## clean (0001) surface of ruthenium, surface Ru atom (bonded to 9 Ru, and to C of the adsorbate; 0.1 Å above the adsorbate-free surface's top heavy atom; one of 2 alike) beside the adsorbed product of the step ZnEt* → Zn* + Et* (earlier: ZnEt2 dissociates at its bond to Et), surface coverage 0.99 nm⁻²
PBEsol ΔSCF on r2SCAN+rVV10 geometries results
remark: its lab check passed, but had no case like this; the product may have lower forms
core-level Ru 3d5/2 binding energy (from the Fermi level, calibrated to one measured line): 279.79 eV
core-level Ru 3d5/2 binding-energy shift (relative to the substrate's own line): -0.20 eV